First-principles data

Within HSE06-D3//r²SCAN+rVV10, GeEt4 adsorbed on α-cristobalite SiO2(101) with 4.9 single silanols per nm² (non-dissociative adsorption, θ = 0.61 nm⁻²) (remark: the same calculation in r2SCAN+rVV10 missed its lab check) is found to have an E_ads (negative for stable adsorption) of -0.69 eV. NH2 adsorbed on Si(100)-(2×1), with one NH2 and one H on each dimer, and every NH2 on the same side of the row (non-dissociative adsorption, θ = 0.85 nm⁻²) was studied in HSE06-D3//r²SCAN+rVV10 (remark: not checked against measurements; at best metastable, as a reacted form is lower in r2SCAN+rVV10; a bond of the surface opens), where its E_ads (negative for stable adsorption) equals -1.86 eV. Within ωB97M-V//r²SCAN+rVV10, CO adsorbed on amorphous Al2O3 with 7.2 F per nm² (coverage 0.90 per nm², intact) (remark: not checked against measurements; one small patch, and a learned potential made the glass; the surface is metastable, as it has a lower form) is found to have an E_ads (negative for stable adsorption) of -0.54 eV. Within rev-vdW-DF2, atomic Br adsorbed on Si-terminated NbSi2(10-12) (remark: this method missed its lab check) is found to have an adsorption energy (negative values indicate binding) of -3.26 eV and a ΔE_form (ref. HBr(g) and H₂(g)) of -1.58 eV. pyridine adsorbed on fluorinated anatase TiO2(101), with 5.2 terminal F and 5.2 bridging F per nm² (coverage 0.86 per nm², intact) was studied in ωB97M-V//r²SCAN+rVV10 (remark: not checked against measurements), where its E_ads (negative for stable adsorption) equals -0.77 eV. atomic Br adsorbed on Mo(110) precovered with 6.2 Br per nm² (1.12 nm² cell) was studied in rev-vdW-DF2 (remark: this method missed its lab check on clean surfaces), where its adsorption energy (negative values indicate binding) equals -3.73 eV and its ΔΔE_ads vs. clean surface (positive = weaker binding) equals 0.33 eV. the adsorbate cyclo[CH₂CH₂CH₂CHCH] on a NiSi(111) slab with Ni and Si both in the terminating layer was studied in r²SCAN+rVV10//rev-vdW-DF2 (remark: the same calculation in rev-vdW-DF2 missed its lab check), where its adsorption energy (negative values indicate binding) equals -1.97 eV and its ΔE_form (ref. CH₄(g) and H₂(g)) equals 3.46 eV. HfI₄ adsorbed on 4H-SiC(0001) with monolayer OH termination of the top Si atoms (non-dissociative adsorption, θ = 1.02 nm⁻²) was studied in rev-vdW-DF2//r²SCAN+rVV10 (remark: not checked against measurements; an idealized termination), where its E_ads (negative for stable adsorption) equals -0.49 eV.